DFT results

Task: estimate the r2SCAN+D3(BJ)-ATM result for Ca1 In4 O8 Sr1 in F-43m (remark: without LO-TO splitting).
Answer: highest Γ-point phonon frequency 618 cm^-1

Q: What does r2SCAN+D3(BJ)-ATM give for At4 La2 Se3 Te1 Y2 in Cm?
A: The formation enthalpy is -1.9 eV atom⁻¹.

Task: estimate the r2SCAN meta-GGA result for BaPbF6 (barium hexafluoroplumbate) in R-3m.
Answer: ε_s 10

Task: estimate the TASK result for Pt2 S3 Se3 V1 in P3m1.
Answer: calculated E_gap 0.0 eV